We ran DFT (r2SCAN) on Ba4SrSb3O12 (Im-3m, no. 229) and found that its interband part of Im ε(ω) at a photon energy of 3 eV is 0.09 and its interband part of Im ε(ω) at a photon energy of 5 eV is 1.7.

When Ca2Rh4Ga3Ge (P-4m2) is calculated with DFT (r2SCAN), the interband part of Im ε(ω) at a photon energy of 0.5 eV is 95, the interband part of Im ε(ω) at a photon energy of 0.75 eV is 49, the interband part of Im ε(ω) at a photon energy of 1 eV is 30, the interband part of Im ε(ω) at a photon energy of 1.25 eV is 28, the interband part of Im ε(ω) at a photon energy of 1.5 eV is 25 and the interband part of Im ε(ω) at a photon energy of 2 eV is 19.

We ran DFT (r2SCAN) on SrMgRh intermetallic (I4/mmm, no. 139) and found that its interband part of Im ε(ω) at a photon energy of 0.5 eV is 67, its interband part of Im ε(ω) at a photon energy of 0.75 eV is 41, its interband part of Im ε(ω) at a photon energy of 1 eV is 28, its interband part of Im ε(ω) at a photon energy of 1.25 eV is 20, its interband part of Im ε(ω) at a photon energy of 1.5 eV is 16 and its interband part of Im ε(ω) at a photon energy of 2 eV is 12.

When CaCu4Al (Cmmm) is calculated with DFT (r2SCAN), the interband part of Im ε(ω) at a photon energy of 3 eV is 5.2 and the interband part of Im ε(ω) at a photon energy of 5 eV is 4.8.

We ran DFT (r2SCAN) on LaAu3Al intermetallic (P63/mmc, no. 194) and found that its interband part of Im ε(ω) at a photon energy of 3 eV is 11 and its interband part of Im ε(ω) at a photon energy of 5 eV is 5.8.

When La2Pd4AlSn intermetallic (P-3m1, no. 164) is calculated with DFT (r2SCAN), the interband part of Im ε(ω) at a photon energy of 3 eV is 9.6 and the interband part of Im ε(ω) at a photon energy of 5 eV is 7.7.

We ran DFT (r2SCAN) on Ca3Mg2Ga4 (C2/m) and found that its interband part of Im ε(ω) at a photon energy of 3 eV is 9.5 and its interband part of Im ε(ω) at a photon energy of 5 eV is 4.5.

When iron silicide (Fe15Si) (Pm-3m, no. 221) is calculated with DFT (r2SCAN), the interband part of Im ε(ω) at a photon energy of 0.5 eV is 103, the interband part of Im ε(ω) at a photon energy of 0.75 eV is 53, the interband part of Im ε(ω) at a photon energy of 1 eV is 34, the interband part of Im ε(ω) at a photon energy of 1.25 eV is 24, the interband part of Im ε(ω) at a photon energy of 1.5 eV is 20 and the interband part of Im ε(ω) at a photon energy of 2 eV is 18.

We ran DFT (r2SCAN) on vanadium iridium silicide (V2IrSi2) (P4/mbm, no. 127) and found that its interband part of Im ε(ω) at a photon energy of 3 eV is 16 and its interband part of Im ε(ω) at a photon energy of 5 eV is 9.1.

We ran DFT (r2SCAN) on yttrium silver antimonide (Y6Ag5Sb) (Immm, no. 71) and found that its interband part of Im ε(ω) at a photon energy of 0.5 eV is 73, its interband part of Im ε(ω) at a photon energy of 0.75 eV is 37, its interband part of Im ε(ω) at a photon energy of 1 eV is 26, its interband part of Im ε(ω) at a photon energy of 1.25 eV is 17, its interband part of Im ε(ω) at a photon energy of 1.5 eV is 16 and its interband part of Im ε(ω) at a photon energy of 2 eV is 12.

We ran DFT (r2SCAN) on Sc4AsPS2 (P2/m, no. 10) and found that its interband part of Im ε(ω) at a photon energy of 0.5 eV is 4.3, its interband part of Im ε(ω) at a photon energy of 0.75 eV is 3.3, its interband part of Im ε(ω) at a photon energy of 1 eV is 1.9, its interband part of Im ε(ω) at a photon energy of 1.25 eV is 1.4, its interband part of Im ε(ω) at a photon energy of 1.5 eV is 1.9 and its interband part of Im ε(ω) at a photon energy of 2 eV is 4.6.

We ran r2SCAN+rVV10 on ordered Hg0.5Cd0.5Se (R3m, no. 160) and found that its interband part of Im ε(ω) at a photon energy of 0.5 eV is 2.7, its interband part of Im ε(ω) at a photon energy of 0.75 eV is 2.7, its interband part of Im ε(ω) at a photon energy of 1 eV is 2.7, its interband part of Im ε(ω) at a photon energy of 1.25 eV is 2.8, its interband part of Im ε(ω) at a photon energy of 1.5 eV is 2.9 and its interband part of Im ε(ω) at a photon energy of 2 eV is 3.5.

We ran DFT (r2SCAN) on Ba2NiRh3Sn4 intermetallic (P-4m2, no. 115) and found that its interband part of Im ε(ω) at a photon energy of 3 eV is 6.2 and its interband part of Im ε(ω) at a photon energy of 5 eV is 6.0.

When tantalum gallium carbide (Ta2GaC) (R-3m, no. 166) is calculated with DFT (r2SCAN), the interband part of Im ε(ω) at a photon energy of 3 eV is 16 and the interband part of Im ε(ω) at a photon energy of 5 eV is 8.5.

We ran DFT (r2SCAN) on yttrium zinc silicide (Y5ZnSi2) (I4/mcm, no. 140) and found that its interband part of Im ε(ω) at a photon energy of 0.5 eV is 78, its interband part of Im ε(ω) at a photon energy of 0.75 eV is 50, its interband part of Im ε(ω) at a photon energy of 1 eV is 29, its interband part of Im ε(ω) at a photon energy of 1.25 eV is 20, its interband part of Im ε(ω) at a photon energy of 1.5 eV is 19 and its interband part of Im ε(ω) at a photon energy of 2 eV is 11.

We ran DFT (r2SCAN) on ScPd6In intermetallic (P4/mmm, no. 123) and found that its interband part of Im ε(ω) at a photon energy of 3 eV is 14 and its interband part of Im ε(ω) at a photon energy of 5 eV is 6.4.

We ran DFT (r2SCAN) on Mg2Au intermetallic (Pnma, no. 62) and found that its interband part of Im ε(ω) at a photon energy of 0.5 eV is 84, its interband part of Im ε(ω) at a photon energy of 0.75 eV is 52, its interband part of Im ε(ω) at a photon energy of 1 eV is 38, its interband part of Im ε(ω) at a photon energy of 1.25 eV is 30, its interband part of Im ε(ω) at a photon energy of 1.5 eV is 18 and its interband part of Im ε(ω) at a photon energy of 2 eV is 12.

We ran DFT (r2SCAN) on TaIrZn intermetallic (P-62m, no. 189) and found that its interband part of Im ε(ω) at a photon energy of 0.5 eV is 55, its interband part of Im ε(ω) at a photon energy of 0.75 eV is 24, its interband part of Im ε(ω) at a photon energy of 1 eV is 16, its interband part of Im ε(ω) at a photon energy of 1.25 eV is 15, its interband part of Im ε(ω) at a photon energy of 1.5 eV is 19 and its interband part of Im ε(ω) at a photon energy of 2 eV is 24.

When barium indium silicide (Ba3In2Si4) (C2/m, no. 12) is calculated with DFT (r2SCAN), the interband part of Im ε(ω) at a photon energy of 0.5 eV is 14, the interband part of Im ε(ω) at a photon energy of 0.75 eV is 11, the interband part of Im ε(ω) at a photon energy of 1 eV is 16, the interband part of Im ε(ω) at a photon energy of 1.25 eV is 13, the interband part of Im ε(ω) at a photon energy of 1.5 eV is 17 and the interband part of Im ε(ω) at a photon energy of 2 eV is 17.

When Y2PdAu (P21/m) is calculated with DFT (r2SCAN), the interband part of Im ε(ω) at a photon energy of 0.5 eV is 53, the interband part of Im ε(ω) at a photon energy of 0.75 eV is 56, the interband part of Im ε(ω) at a photon energy of 1 eV is 35, the interband part of Im ε(ω) at a photon energy of 1.25 eV is 27, the interband part of Im ε(ω) at a photon energy of 1.5 eV is 18 and the interband part of Im ε(ω) at a photon energy of 2 eV is 10.

When BaPdPt2 intermetallic (R-3m, no. 166) is calculated with DFT (r2SCAN), the interband part of Im ε(ω) at a photon energy of 0.5 eV is 62, the interband part of Im ε(ω) at a photon energy of 0.75 eV is 29, the interband part of Im ε(ω) at a photon energy of 1 eV is 26, the interband part of Im ε(ω) at a photon energy of 1.25 eV is 31, the interband part of Im ε(ω) at a photon energy of 1.5 eV is 20 and the interband part of Im ε(ω) at a photon energy of 2 eV is 27.

When SrCuAl3 intermetallic (I4mm, no. 107) is calculated with DFT (r2SCAN), the interband part of Im ε(ω) at a photon energy of 0.5 eV is 27, the interband part of Im ε(ω) at a photon energy of 0.75 eV is 29, the interband part of Im ε(ω) at a photon energy of 1 eV is 22, the interband part of Im ε(ω) at a photon energy of 1.25 eV is 24, the interband part of Im ε(ω) at a photon energy of 1.5 eV is 17 and the interband part of Im ε(ω) at a photon energy of 2 eV is 21.

We ran DFT (r2SCAN) on V2CrNi intermetallic (P4/mmm, no. 123) and found that its interband part of Im ε(ω) at a photon energy of 0.5 eV is 86, its interband part of Im ε(ω) at a photon energy of 0.75 eV is 60, its interband part of Im ε(ω) at a photon energy of 1 eV is 41, its interband part of Im ε(ω) at a photon energy of 1.25 eV is 29, its interband part of Im ε(ω) at a photon energy of 1.5 eV is 26 and its interband part of Im ε(ω) at a photon energy of 2 eV is 26.

We ran DFT (r2SCAN) on yttrium scandium selenide (YSc6Se8) (Fm-3m, no. 225) and found that its interband part of Im ε(ω) at a photon energy of 0.5 eV is 13, its interband part of Im ε(ω) at a photon energy of 0.75 eV is 4.8, its interband part of Im ε(ω) at a photon energy of 1 eV is 3.1, its interband part of Im ε(ω) at a photon energy of 1.25 eV is 2.8, its interband part of Im ε(ω) at a photon energy of 1.5 eV is 2.2 and its interband part of Im ε(ω) at a photon energy of 2 eV is 0.87.